a (111) superlattice of perovskite SrTiO3 and CaHfO3, 3 and 1 cation planes in turn, stress-free, space group R3, pseudocubic axes a ≤ b ≤ c | LDA (remark: the same calculation in r2SCAN+rVV10 missed its lab check; the cell is polar, so this may be a frozen ferroelectric's response; omits the quantum motion that keeps real SrTiO3 non-polar) | soft-mode dielectric strength normalised to the sum over all polar phonons (E ∥ b) 0.30